First-principles data

| Formula | Space group | System | Theory | Remark | Minimum principal value of the onsite force-constant tensor Φii of the cerium atom [eV/Å²] | on-site IFC of Ce (intermediate axis) [eV/Å²] | on-site force constant of Ce along the stiffest direction [eV/Å²] |
|---|---|---|---|---|---|---|---|
| GaInZnO4 | No. 160 | Ce incorporated on the In sublattice, ordered model, q = +1 | HSE06 | its small supercell probably lowers the symmetry | 11.9 | 22.4 | 22.5 |